Within rev-vdW-DF2, AlH(CH3)2F(ads) on Al3Ta(110) with Al termination is found to have a minimum adsorbate–surface F–Al distance of 1.86 Å, a minimum adsorbate–surface H–Al distance of 1.73 Å, a d(Al–C) in the adsorbate of 1.96 Å, a d(Al–F) in the adsorbate of 1.83 Å and a d(Al–H) in the adsorbate of 1.73 Å. Within vdW-DF2, XeF2 adsorbed on bare RuAl(110) (coverage 1.00 per nm², reacted: split into Xe (on Ru), F (on Al) and F (on Al and Ru), 2 Xe-F bonds opened) is found to have a shortest F-Al bond length between adsorbate and surface of 1.76 Å. Within rev-vdW-DF2, XeF2 on clean NiAl(110) (coverage 1.08 per nm², reacted: split into Xe (unbound) and 2 × F (on Al), 2 Xe-F bonds opened) is found to have a shortest F-Al bond length between adsorbate and surface of 1.89 Å. atomic F adsorbed on AlN(0001), with three F for every four top Al atoms (coverage of 1.00 nm⁻²) was studied in r2SCAN+rVV10 (remark: the slab has an unscreened polarization field; a bond of the surface opens), where its shortest F-Al bond length between adsorbate and surface equals 1.95 Å. Within rev-vdW-DF2, HF(ads) on θ-CuAl2(001) (Al-term., 10.9 F/nm² preadsorbed) (1.46 nm² surface supercell) (remark: the surface itself rearranges; the layer rearranges into a lower form than its reference; the layer has a lower arrangement that the search missed; the search may have missed a lower arrangement of the layer; may include a further rebuilding of the surface) is found to have a minimum adsorbate–surface F–Al distance of 1.91 Å and a d(F–H) in the adsorbate of 1.06 Å. Within r2SCAN+rVV10, the HF/α-Al2O3(1-102) adsorption system, bare surface (coverage 0.82 per nm², reacted: split into F (on Al) and H (on O), 1 F-H bond opened) is found to have a shortest F-Al bond length between adsorbate and surface of 1.72 Å, a shortest H-O bond length between adsorbate and surface of 0.99 Å and a shortest H···F hydrogen-bond distance (surface O-H donor) of 1.75 Å. Within RPBE, F(ads) on bare Al(111), atomic adsorption (coverage of 0.91 nm⁻²) is found to have a shortest F-Al bond length between adsorbate and surface of 1.71 Å.